[ωB97X-D3(BJ)] gas-phase reaction between CrO2Cl2 and H2O yielding the addition product CrO(OH)2Cl2: Hirshfeld charge q_Cr in reactant 1 = 0.70 e, H–O bond length (reacting bond, second reactant) = 0.96 Å, Mayer bond order (MBO) of the reactive H–O bond in the second reactant = 1.00
[ωB97X-D3(BJ)] gas-phase reaction between CrO2Cl2 and NH3 yielding the addition product CrO(NH2)(OH)Cl2: Hirshfeld charge q_Cr in reactant 1 = 0.70 e, H–N bond length (reacting bond, second reactant) = 1.01 Å, Mayer bond order (MBO) of the reactive H–N bond in the second reactant = 1.00